Simulation summary

[LAK on r2SCAN geometries] low-density amorphous InGaZnO4 (5.24 g/cm³), Ga atom (neighbours O at 1.88, 1.94, 2.00 and 2.04 Å; H at 1.59 Å; nearest metal Zn at 3.06 Å; 1.59 Å from the defect) at an O vacancy holding one H (charge 0; as H on metal; the missing O was bonded to 2 Ga and 1 Zn; nearest metals Ga at 1.8 Å, Ga at 2.0 Å, Zn at 2.3 Å, In at 3.4 Å and In at 3.9 Å) (remark: not checked against measurements; a learned potential made the glass; it may ionize in a larger cell; the isotropic part lacks core polarization; this form is never the stable one in HSE06): Fermi contact term of the ⁶⁹Ga nucleus = 302 MHz, ⁶⁹Ga hyperfine tensor principal component with the smallest absolute value = 288 MHz, principal value of A(⁶⁹Ga) with the second-largest magnitude = 288 MHz, largest-magnitude ⁶⁹Ga A-tensor principal component = 329 MHz
[r2SCAN] amorphous Ga-Zn mixed oxide with a molar Ga-to-Zn ratio of 5:1, Ga atom (neighbours O at 1.82, 1.84, 1.84 and 1.85 Å; nearest metal Ga at 2.80 Å; 4.08 Å from the defect) at an O vacancy (charge +1; the missing O was bonded to 3 Ga and 1 Zn; nearest metals Ga at 1.6 Å, Zn at 2.2 Å, Ga at 2.5 Å, Ga at 2.5 Å and Ga at 3.2 Å) (remark: not checked against measurements; a learned potential made the glass; this method's Ga and In couplings were 30 to 70% too small in two measured radicals; the isotropic part lacks core polarization; this form is never the stable one in HSE06): Fermi contact term of the ⁶⁹Ga nucleus = 153 MHz, ⁶⁹Ga hyperfine tensor principal component with the smallest absolute value = 148 MHz, principal value of A(⁶⁹Ga) with the second-largest magnitude = 148 MHz, largest-magnitude ⁶⁹Ga A-tensor principal component = 162 MHz